Within r²SCAN ΔSCF on r²SCAN+rVV10 geometries, a surface Co atom (bonded to 9 Co, and to W of the adsorbate; 0.2 Å below the adsorbate-free surface's top heavy atom) beside intact adsorbed WF6 on adsorbate-free Co(0001) (surface coverage 1.19 nm⁻²) (remark: its lab check passed, but had no case like this; partly dissociated, with a bond stretched by over 18%; about the mean of a spin-split line) is found to have a Co 2p3/2 core-level shift with respect to the substrate line of 0.06 eV, a Co 2p3/2 core-level shift excluding final-state screening, relative to the same line of the substrate of 0.07 eV and a final-state (screening) contribution to the Co 2p3/2 binding energy shift from the substrate line of -0.01 eV.